DFT results

* hexagonal Ti₂AlC (space group P6₃/mmc), vacancy-mediated Ga diffusion, occupying the Al lattice site, associated with a missing Al atom: DFT-r2SCAN transition-state gallium magnetic moment 0 μ_B, relaxation volume at the saddle point 0.9 Å3, d_min(Ga-Ti) at the TS 2.86 Å, d_min(Ga-Al) at the TS 3.04 Å
* Ti5Si3 (space group P63/mcm), Ga migration by the vacancy mechanism, on Ti's site, paired with a vacancy of Ti: DFT-r2SCAN transition-state gallium magnetic moment 0 μ_B, relaxation volume at the saddle point 2.2 Å3, d_min(Ga-Si) at the TS 2.54 Å, d_min(Ga-Ti) at the TS 2.72 Å